Computed values

Crystal, Symmetry, Case, Method, Remark, Result
tetragonal Pb2Sn2Se3S, No. 139, -, DFT (LDA), -, incompressibility 60 GPa
Ta2O5, Pmmn, "(100) surface, 9.6 Å film", PET-OMAD-S+D3(BJ) (machine-learned potential), doubtful, E_surf 1.10 J/m²
rhombohedral Y2ScInN4, No. 160, "C_{N} (next to 3 In and 3 Y), x_C = 25%", DFT-PBEsol, doubtful, total spin magnetic moment of the cell 0.085 μB; largest atomic spin magnetic moment 0.037 μB
tetragonal YAgSb2, No. 129, "(100) face, 6.4 Å thick film", DFT-PBEsol, -, average nearest-neighbor distance 2.924 Å; geometric slab thickness excluding atomic radii 4.824 Å; shortest interatomic distance 2.746 Å
Ge3Si5, Cm, "neutral Si vacancy (site 1 of 5), 32-atom cell", DFT-PBEsol, -, mean radial shift ⟨Δr⟩ of the defect's first neighbours (negative if inward) -0.361 Å; greatest distance moved by any host atom 0.509 Å
FeSb3, Im-3, "Ag substituting for Fe, 1 in 8", DFT (LDA), doubtful: it includes the strain energy of another functional's geometry, ΔE_sub 0.24 eV
WAs, P63mc, "(10-10) surface, 5.2 Å film", r²SCAN+rVV10, -, WF 4.91 eV
SrCd, -, "(110) film, about 11 Å thick", r²SCAN+rVV10, -, D(E) averaged from about 0.2 eV below to about 0.2 eV above E_F 0.893 states/eV per atom